Formula & Space group & Functional & Remark & Formation energy referenced to the P-3m1 phases of FrAu3Se2 and FrAu3S2 [meV per atom] \\
\hline
Au6 Fr2 S3 Se1 & Cm & rev-vdW-DF2 & doubtful: it includes the strain energy of another functional's geometry & 1.647 \\